Cu [Fm-3m], cleavage through a sheet of Sn on Cu sites in the (110) plane, 2.77 Sn per nm² or 1 per 4 primitive cells of the plane, neutral cell, cut between atomic planes 1.26 Å apart by r²SCAN (remark: not checked against measurements) → W$_{sep}$(with Sn) − W$_{sep}$(pure) per Sn atom for rigid cleavage -1.38 eV, ideal cleavage strength (rigid separation) 18.7 GPa, relative shift of the maximum traction from the pure-crystal value -17.5 %
Au [No. 225], decohesion at a (111) layer of tin atoms substituting for gold, 3.39 Sn atoms/nm² (1 per 4 primitive surface cells), charge-neutral supercell, cleaved between atomic layers 2.38 Å apart by PBEsol on rescaled r2SCAN geometries (remark: not checked against measurements) → W$_{sep}$(with Sn) − W$_{sep}$(pure) per Sn atom for rigid cleavage -0.73 eV, maximum traction under rigid separation (estimated at the r2SCAN peak-traction opening) 12.1 GPa, relative change in cohesive strength vs. the pure crystal (estimated at the r2SCAN peak-stress separation) -21.7 %